DFT results

| Crystal | Symmetry | System | Functional | Remark | Result |
|---|---|---|---|---|---|
| copper | Fm3̄m, no. 225 | substrate-free layer, 1.77 nm thick, parallel to the (110) plane, 14 atomic layers, 300 K, current along [1-10] | r2SCAN meta-GGA | not checked against measurements | conductance per unit width in the ballistic limit (Fermi energy shifted by -0.2 eV) 27.6 G₀/nm; conductance per unit width in the ballistic limit (Fermi energy shifted by -0.1 eV) 27.3 G₀/nm; conductance per unit width in the ballistic limit (Fermi energy shifted by +0.1 eV) 27.4 G₀/nm; conductance per unit width in the ballistic limit (Fermi energy shifted by +0.2 eV) 27.5 G₀/nm |
| the gas-phase dissociation CuCl(PH3)⁻ → Cu(PH3) + Cl⁻ | - | - | ωB97M-V//ωB97X-D3(BJ) | not checked against measurements | E_diss at 0 K 1.50 eV |
| amorphous InGaZnO₄ cooled from the melt at 270 K/ps | - | O atom (bonded to 2 In and 1 Ga; to 3 In and 1 Ga without the defect; 3.46 Å from the defect) at interstitial H (charge +1; as a hydroxyl; nearest metals Zn at 2.6 Å, Zn at 2.6 Å, Zn at 2.7 Å, In at 2.9 Å and Ga at 3.1 Å) | HSE06 on r2SCAN geometries | such values missed their lab check; a learned potential made the glass | C_Q (e²qQ/h) of ¹⁷O 3.64 MHz |
| α-cristobalite SiO2(101) with 4.9 single silanols per nm² | - | adsorbed product of the step O-AlMe(OiPr)* + NH3 → O-Al(NH2)(OiPr)* + CH4 (earlier: AlMe2(OiPr) monomer binds at O-H and loses Me as CH4), coverage 0.61 per nm² | r2SCAN on r2SCAN+rVV10 geometries | the product may have lower forms | vacuum-level shift upon adsorption (vs. the adsorbate-free surface) -0.41 eV |
| amorphous Al₂O₃ with 7.2 OH/nm² | - | reaction Ru(tmm)(CO)3 → Ru(tmm)(CO)2* + CO (Ru(tmm)(CO)3 = tricarbonyl(trimethylenemethane)ruthenium), 1.11 nm² cell, gas at 10 Pa | transition-state theory on optB88-vdW//r2SCAN+rVV10 | not checked against measurements; one patch of a glass that a learned potential made; the slab has a lower form | Arrhenius desorption energy E_des of the gaseous product, T = 250 °C 0.28 eV; log10 of the first-order rate constant for desorption of the gaseous product in s⁻¹ at 250 °C 11.8 |
| the reaction Co(CO)(NO)* → Co(NO)* + CO* on Co(0001) | - | - | RPBE//rev-vdW-DF2 | this method puts whole depositions too far uphill; a ligand is bound by another atom than usual | energy change of the surface reaction, each species adsorbed on its own 0.04 eV |
| electron-induced dipolar dissociation of gaseous FeF(CO)₃ into F⁻ and Fe(CO)₃⁺ | - | - | PBE0-D3(BJ)//ωB97X-D3(BJ) | not checked against measurements; a ground state's spin is unsure | thermochemical reaction threshold ΔE(0 K) 8.17 eV |
| Si-terminated NiSi₂(111): SiHOC(CH₃)(CHC(CH₃)(O))* -> SiOC(CH₃)(CHC(CH₃)(O))* + H* | - | - | rev-vdW-DF2 | - | length of the breaking Si-H bond in the transition state 2.07 Å; absolute value of the transition-state imaginary frequency, frozen slab 326 cm-1; q_ads(TS), net Bader charge -1.63 e; E_ZPE(TS) − E_ZPE(IS) -0.09 eV |